Simulation summary

Hf2Au2In [P42/mnm] by DFT-PBEsol → atomic volume 19.5 A^3/atom
K2TiAs2 [Ibam], Nb substituting for Ti, 1 in 6 by DFT-r2SCAN → total spin magnetic moment of the cell 0.998 μB, largest atomic spin magnetic moment 0.371 μB
TaCu2Al [P4/mmm], neutral Al-on-Cu antisite, 32-atom cell, from the pure elements by DFT-HSE06 (remark: doubtful: it includes the strain energy of another functional's geometry) → formation energy E_f -0.14 eV
Mg4AgGa5(101) [P4/mmm, No. 123], t_film = 8.9 Å by DFT-HSE06 → calculated band gap 0.00 eV
Mg3Cd3STe5 [P3m1], neutral Cd vacancy (next to 3 S and 1 Te), 48-atom cell, from the pure elements by DFT-PBEsol (remark: doubtful) → formation energy E_f 3.10 eV
GaAl3As4 [P3m1, No. 156], neutral gallium-on-arsenic antisite (site 4 of 4), 32-atom simulation cell by DFT (LDA) (remark: doubtful) → total spin magnetic moment of the cell 0.000 μB
SrMg2InSn [I4mm, No. 107] by DFT-r2SCAN → atomic volume 27.9 A^3/atom
IrCu [P4/nmm], (110) surface, 7.7 Å film by DFT-HSE06 → calculated band gap 0.00 eV
CsScS2 [R3m, No. 160] by DFT-PBEsol → stiffness matrix element C33 114.6 GPa, stiffness matrix element C44 24.95 GPa, Poisson's ratio (Hill) 0.259, polycrystalline longitudinal sound velocity 4.697 km/s, polycrystalline shear wave velocity 2.679 km/s, Debye temperature ΘD from the average sound velocity 303.4 K
Fe4Al3, (001)-oriented film, thickness ≈ 10 Å, indexed as {100} in the underlying cubic cell by HISS (remark: doubtful) → workfunction 3.49 eV
Nb2VAu2 [I4/mmm] by BLYP → enthalpy of formation -0.12 eV per atom
Cd2ZnSSe2 [Cmc21, No. 36] by r2SCAN+D4 → enthalpy of formation -0.82 eV per atom